First-principles data

Q: What does r2SCAN+rVV10 give for non-polar orthorhombic (Pbcn) HfO2 with Ti on 9.38% of the cation sites (stress-free, one quasi-random Hf29Ti3O64 cell) (remark: not checked against measurements)?
A: The min(a_pc, b_pc, c_pc) is 4.872 Å, the intermediate-length cell edge in the pseudocubic setting is 5.170 Å and the long-axis lattice parameter of the pseudocubic cell is 5.687 Å.

Task: estimate the DFT-PBEsol result for monoclinic P21/c ZrO₂ co-doped with Y (12.5%) and Ta (12.5%) on the cation sublattice (stress-free, one quasi-random Zr24Y4Ta4O64 cell) (remark: not checked against measurements).
Answer: min(a_pc, b_pc, c_pc) 5.137 Å, intermediate-length cell edge in the pseudocubic setting 5.226 Å and long-axis lattice parameter of the pseudocubic cell 5.298 Å

Q: What does DFT-PBEsol give for P42/nmc tetragonal Hf₀.₅Zr₀.₅O₂ containing 12.5% gallium and 12.5% tantalum on the metal sites (stress-free, one quasi-random Hf12Zr12Ga4Ta4O64 cell) (remark: not checked against measurements)?
A: The min(a_pc, b_pc, c_pc) is 5.019 Å, the intermediate-length cell edge in the pseudocubic setting is 5.024 Å and the long-axis lattice parameter of the pseudocubic cell is 5.214 Å.

Q: What does DFT-PBEsol give for monoclinic P21/c Hf₀.₅Zr₀.₅O₂ co-doped with Al (6.25%) and W (3.12%) on the cation sublattice (stress-free, one quasi-random Zr15Hf14Al2WO64 cell) (remark: not checked against measurements)?
A: The min(a_pc, b_pc, c_pc) is 5.088 Å, the intermediate-length cell edge in the pseudocubic setting is 5.145 Å and the long-axis lattice parameter of the pseudocubic cell is 5.291 Å.

Q: What does DFT-HSE06 give for monoclinic (P21/c) ZrO2 with Sr on 3.12% of the cation sites and W on 3.12% of the cation sites (stress-free, one quasi-random Zr30SrWO64 cell) (remark: not checked against measurements)?
A: The min(a_pc, b_pc, c_pc) is 5.165 Å, the intermediate-length cell edge in the pseudocubic setting is 5.205 Å and the long-axis lattice parameter of the pseudocubic cell is 5.336 Å.

Q: What does DFT-r2SCAN give for B-doped m-Hf₀.₅Zr₀.₅O₂ (P21/c), 6.25 cat% B, with 1.56% compensating O vacancies (stress-free, one quasi-random Hf15Zr15B2O63 cell) (remark: not checked against measurements)?
A: The min(a_pc, b_pc, c_pc) is 5.132 Å, the intermediate-length cell edge in the pseudocubic setting is 5.171 Å and the long-axis lattice parameter of the pseudocubic cell is 5.330 Å.

Q: What does DFT (LDA) give for Ce-doped m-HfO₂ (P21/c), 6.25 cat% Ce (clamped to the polar phase's (001) plane at +1% biaxial strain, in its own lowest orientation, one quasi-random Hf30Ce2O64 cell) (remark: not checked against measurements)?
A: The min(a_pc, b_pc, c_pc) is 5.056 Å, the intermediate-length cell edge in the pseudocubic setting is 5.189 Å and the long-axis lattice parameter of the pseudocubic cell is 5.252 Å.

Task: estimate the DFT (LDA) result for tetragonal (P42/nmc) Hf0.5Zr0.5O2 with Ca on 6.25% of the cation sites and compensating vacancies on 3.12% of the O sites (clamped to the polar phase's (111) plane at -2% biaxial strain, in its own lowest orientation, one quasi-random Hf15Zr15Ca2O62 cell) (remark: not checked against measurements; the tetragonal cell is distorted, and is tetragonal only on average).
Answer: min(a_pc, b_pc, c_pc) 5.035 Å, intermediate-length cell edge in the pseudocubic setting 5.055 Å and long-axis lattice parameter of the pseudocubic cell 5.081 Å

Task: estimate the DFT (LDA) result for Ti-doped t-HfO₂ (P42/nmc, 6.25% Ti on cation sites) (clamped to the polar phase's (111) plane at -3% biaxial strain, in its own lowest orientation, one quasi-random Hf30Ti2O64 cell) (remark: not checked against measurements; the tetragonal cell is distorted, and is tetragonal only on average).
Answer: min(a_pc, b_pc, c_pc) 5.018 Å, intermediate-length cell edge in the pseudocubic setting 5.031 Å and long-axis lattice parameter of the pseudocubic cell 5.221 Å

Q: What does DFT-HSE06 give for (Gd,Si):ZrO₂, tetragonal P42/nmc, 6.25% Gd plus 3.12% Si cation-site substitution with compensating vacancies on 1.56% of O sites (stress-free, one quasi-random Zr29Gd2SiO63 cell) (remark: not checked against measurements)?
A: The min(a_pc, b_pc, c_pc) is 5.097 Å, the intermediate-length cell edge in the pseudocubic setting is 5.097 Å and the long-axis lattice parameter of the pseudocubic cell is 5.176 Å.

Task: estimate the DFT-r2SCAN result for Y-doped m-ZrO₂ (P21/c), 12.5 cat% Y, with 3.12% compensating O vacancies (clamped to the polar phase's (111) plane at +2% biaxial strain, in its own lowest orientation, one quasi-random Zr28Y4O62 cell) (remark: not checked against measurements).
Answer: min(a_pc, b_pc, c_pc) 5.054 Å, intermediate-length cell edge in the pseudocubic setting 5.192 Å and long-axis lattice parameter of the pseudocubic cell 5.366 Å

Q: What does DFT-r2SCAN give for Si-doped m-Hf₀.₅Zr₀.₅O₂ (P21/c), 6.25 cat% Si (clamped to the polar phase's (111) plane at -1% biaxial strain, in its own lowest orientation, one quasi-random Hf15Zr15Si2O64 cell) (remark: not checked against measurements; the monoclinic phase is strongly distorted)?
A: The min(a_pc, b_pc, c_pc) is 5.040 Å, the intermediate-length cell edge in the pseudocubic setting is 5.173 Å and the long-axis lattice parameter of the pseudocubic cell is 5.402 Å.

Task: estimate the DFT (LDA) result for tetragonal (P42/nmc) HfO2 with Sr on 6.25% of the cation sites and compensating vacancies on 3.12% of the O sites (clamped to the polar phase's (111) plane at 0% biaxial strain, in its own lowest orientation, one quasi-random Hf30Sr2O62 cell) (remark: not checked against measurements; the tetragonal cell is distorted, and is tetragonal only on average).
Answer: min(a_pc, b_pc, c_pc) 5.053 Å, intermediate-length cell edge in the pseudocubic setting 5.075 Å and long-axis lattice parameter of the pseudocubic cell 5.103 Å

Task: estimate the r2SCAN+rVV10 result for antipolar orthorhombic (Pbca) ZrO2 with Ti on 3.12% of the cation sites (stress-free, one quasi-random Zr31TiO64 cell) (remark: not checked against measurements).
Answer: min(a_pc, b_pc, c_pc) 5.021 Å, intermediate-length cell edge in the pseudocubic setting 5.075 Å and long-axis lattice parameter of the pseudocubic cell 5.251 Å

Q: What does DFT (LDA) give for antipolar orthorhombic (Pbca) ZrO2 with Ga on 12.5% of the cation sites and Nb on 12.5% of the cation sites (stress-free, one quasi-random Zr24Ga4Nb4O64 cell) (remark: not checked against measurements)?
A: The min(a_pc, b_pc, c_pc) is 4.935 Å, the intermediate-length cell edge in the pseudocubic setting is 4.990 Å and the long-axis lattice parameter of the pseudocubic cell is 5.154 Å.

Task: estimate the DFT (LDA) result for monoclinic ZrO₂ (space group P21/c) with 12.5% Si on the cation sublattice, the dopants stacked plane by plane in adjacent cation planes perpendicular to the c axis of the polar phase (stress-free, Zr28Si4O64 cell) (remark: not checked against measurements; the monoclinic phase is strongly distorted).
Answer: min(a_pc, b_pc, c_pc) 4.988 Å, intermediate-length cell edge in the pseudocubic setting 5.087 Å and long-axis lattice parameter of the pseudocubic cell 5.305 Å

Q: What does DFT-PBEsol give for the orthorhombic antipolar polymorph of Hf₀.₅Zr₀.₅O₂ with Pbca symmetry (clamped to the polar phase's (111) plane at -1% biaxial strain, in its own lowest orientation, one quasi-random Hf16Zr16O64 cell) (remark: not checked against measurements)?
A: The min(a_pc, b_pc, c_pc) is 4.997 Å, the intermediate-length cell edge in the pseudocubic setting is 5.041 Å and the long-axis lattice parameter of the pseudocubic cell is 5.215 Å.

Q: What does DFT-r2SCAN give for polar Pca2₁ orthorhombic ZrO₂ (clamped to the polar phase's (111) plane at +1% biaxial strain, in its own lowest orientation) (remark: not checked against measurements)?
A: The min(a_pc, b_pc, c_pc) is 5.091 Å, the intermediate-length cell edge in the pseudocubic setting is 5.113 Å and the long-axis lattice parameter of the pseudocubic cell is 5.312 Å.

Q: What does r2SCAN+rVV10 give for Sc-doped m-Hf₀.₅Zr₀.₅O₂ (P21/c), 12.5 cat% Sc, with 3.12% compensating O vacancies (stress-free, one quasi-random Hf14Zr14Sc4O62 cell) (remark: not checked against measurements)?
A: The min(a_pc, b_pc, c_pc) is 5.131 Å, the intermediate-length cell edge in the pseudocubic setting is 5.181 Å and the long-axis lattice parameter of the pseudocubic cell is 5.279 Å.

Q: What does DFT-r2SCAN give for oxygen-deficient antipolar Pbca Hf₀.₅Zr₀.₅O₂ with cation fractions of 6.25% Al and 6.25% Sc compensated by vacancies at 3.12% of the oxygen positions (stress-free, one quasi-random Hf14Zr14Al2Sc2O62 cell) (remark: not checked against measurements)?
A: The min(a_pc, b_pc, c_pc) is 5.021 Å, the intermediate-length cell edge in the pseudocubic setting is 5.059 Å and the long-axis lattice parameter of the pseudocubic cell is 5.211 Å.

Task: estimate the r2SCAN+rVV10 result for monoclinic (P21/c) HfO2 with Gd on 12.5% of the cation sites and compensating vacancies on 3.12% of the O sites (clamped to the polar phase's (001) plane at +2% biaxial strain, in its own lowest orientation, one quasi-random Hf28Gd4O62 cell) (remark: not checked against measurements).
Answer: min(a_pc, b_pc, c_pc) 5.157 Å, intermediate-length cell edge in the pseudocubic setting 5.166 Å and long-axis lattice parameter of the pseudocubic cell 5.361 Å

Q: What does r2SCAN+rVV10 give for antipolar o-HfO₂ (Pbca) doped with 12.5 cat.% Y and with F on 6.25% of the anion sites (stress-free, one quasi-random Hf28Y4O60F4 cell) (remark: not checked against measurements)?
A: The min(a_pc, b_pc, c_pc) is 5.046 Å, the intermediate-length cell edge in the pseudocubic setting is 5.105 Å and the long-axis lattice parameter of the pseudocubic cell is 5.248 Å.

Q: What does r2SCAN+rVV10 give for monoclinic (P21/c) Hf0.5Zr0.5O2 with La on 6.25% of the cation sites, Si on 3.12% of the cation sites and compensating vacancies on 1.56% of the O sites (stress-free, one quasi-random Zr15Hf14La2SiO63 cell) (remark: not checked against measurements)?
A: The min(a_pc, b_pc, c_pc) is 5.172 Å, the intermediate-length cell edge in the pseudocubic setting is 5.184 Å and the long-axis lattice parameter of the pseudocubic cell is 5.355 Å.

Task: estimate the r2SCAN+rVV10 result for P42/nmc tetragonal HfO₂ containing 3.12% lutetium and 3.12% niobium on the metal sites (stress-free, one quasi-random Hf30LuNbO64 cell) (remark: not checked against measurements).
Answer: min(a_pc, b_pc, c_pc) 5.049 Å, intermediate-length cell edge in the pseudocubic setting 5.053 Å and long-axis lattice parameter of the pseudocubic cell 5.180 Å